## amorphous Si3N4 with surface densities of 4.3 NH2 and 4.3 NH per nm², reaction N-H* + SiH3(NSi2H6) → N-SiH2(NSi2H6)* + H2, 1.16 nm² cell
r2SCAN+rVV10 results
remark: its edge-sharing tetrahedra may be unusually reactive; one patch of a glass that a learned potential made; the slab has a lower form
Si-N distance of the bond formed in the reaction, in the product geometry: 1.70 Å
H-N distance of the bond formed in the reaction, in the product geometry: 1.01 Å

## amorphous Si2N2O with 1.7 NH2, 3.4 OH and 3.4 NH per nm², reaction N-H* + Si3H8 → N-SiH(SiH3)2* + H2, 1.18 nm² cell
r2SCAN+rVV10 results
remark: its edge-sharing tetrahedra may be unusually reactive; one patch of a glass that a learned potential made; the slab has a lower form
Si-N distance of the bond formed in the reaction, in the product geometry: 1.76 Å
H-N distance of the bond formed in the reaction, in the product geometry: 1.01 Å